Computed values

With LDA+U, we obtain for HfNbO4 in P-421m a density of states within about 0.4 eV of the Fermi energy of 0.558 states/eV per atom. Calculations on ZrNbC2 in P-3m1 with PBEsol yield a density of states within about 0.4 eV of the Fermi energy of 0.283 states/eV per atom, a VRH shear modulus G of 199.5 GPa, an E_Hill of 482.3 GPa, a c11 of 531.0 GPa, a c12 of 132.4 GPa and a c13 of 163.5 GPa. Experimentally, Zr0.5Nb0.5C (alloy, Fm-3m) has a Young's modulus of 451 GPa (before irradiation). With rev-vdW-DF2, we obtain for VMo3Se7Te in P3m1 a density of states within about 0.4 eV of the Fermi energy of 0.261 states/eV per atom, a spin polarization ratio near the Fermi energy of -12.75 % and a largest local magnetic moment (spin contribution) of 0.811 μB. With PBEsol, we obtain for TaHfC2 in C2/m (on the lattice of TaNbC2) a density of states within about 0.4 eV of the Fermi energy of 0.263 states/eV per atom. With optB86b-vdW, we obtain for Ni12MgSi3 in P4/mmm a density of states within about 0.4 eV of the Fermi energy of 0.872 states/eV per atom, a spin polarization ratio near the Fermi energy of -8.99 % and a largest local magnetic moment (spin contribution) of 0.181 μB. With PBEsol, we obtain for PtNiSi2 in Pm a density of states within about 0.4 eV of the Fermi energy of 0.283 states/eV per atom. Calculations on In3Ga3PSb5 in Pmm2 (under biaxial strain of -3.6% in the (001) plane, other dimensions fixed) with N12-SX yield a density of states within about 0.4 eV of the Fermi energy of 0.308 states/eV per atom. Calculations on Cr2OTeBr2 in Pmmn (P = 1 GPa) with mBEEF yield a density of states within about 0.4 eV of the Fermi energy of 0.324 states/eV per atom, a spin polarization ratio near the Fermi energy of 78.96 % and a largest local magnetic moment (spin contribution) of 3.486 μB.